DFT results

isolated Zn adatom at the B-type step (triangular microfacet) on Ir(111) by r²SCAN+rVV10 (remark: this method missed its lab check on metal adatoms; the program warned about an electronic state) => adsorption energy at the base of the step, with respect to an isolated atom (negative means binding) -2.874 eV
isolated Ir adatom at the B-type step (triangular microfacet) on Pd(111) by DFT (PBEsol) (remark: the same calculation in r2SCAN+rVV10 missed its lab check on metal adatoms; the adatom is metastable, as it's lower once it enters or rearranges the surface; the program warned about an electronic state) => adsorption energy at the base of the step, with respect to an isolated atom (negative means binding) -6.388 eV
a single Ag adatom at a B step (with a triangular microfacet) of Al(111) by DFT (PBEsol) (remark: the same calculation in r2SCAN+rVV10 missed its lab check on metal adatoms) => adsorption energy at the base of the step, with respect to an isolated atom (negative means binding) -3.180 eV
isolated Sb adatom at the A-type step (square microfacet) of Rh(111) by r²SCAN+rVV10 (remark: not checked against measurements; the slab's magnetism may be an artefact) => adsorption energy at the base of the step, with respect to an isolated atom (negative means binding) -5.806 eV
a single Mg adatom at an A step (with a square microfacet) of Re(0001) by RPBE (remark: the same calculation in r2SCAN+rVV10 missed its lab check on metal adatoms) => adsorption energy at the base of the step, with respect to an isolated atom (negative means binding) -2.275 eV